crystal	system	method	remark	¹⁷O QCC (C_Q) [MHz]
amorphous InGaZnO4	O atom (bonded to 3 In and 1 Ga at 2.04 to 2.17 Å), defect-free, quenched sample 6	r2SCAN with semicore states	such values missed their lab check; a learned potential made the glass	2.00